[rev-vdW-DF2] α-cristobalite SiO2(101) with 4.9 single silanols per nm², band of the antisymmetric Ir-C stretch of CH bonded to two C and Ir (mixed with the skeletal bend at CH bonded to two C and Ir; rock of CH2 bonded to two C; the higher in wavenumber of 2 such; 2 modes per cell) at the reacting site after the step O-H* + Ir(EtCp)(cod) → O-Ir(cod)* + EtCpH (cod = 1,5-cyclooctadiene), 1.6 nm² cell (remark: not checked against measurements; the product may have lower forms): infrared intensity (per cell, field normal to the surface) = 0.4 km/mol
[DFT (PBEsol)] clean (2 × 1) Si(001) surface, band of the umbrella of SiH3 bonded to Si (mixed with the wag of SiH2 bonded to C and Si; one mode per cell) at the reacting site after the step Si2H6(g) → Si2H5* + H* (at the two atoms of one dimer (bare Si and bare C)), 2.4 nm² cell (remark: not checked against measurements; the product may have lower forms): infrared intensity (per cell, field normal to the surface) = 1.2 km/mol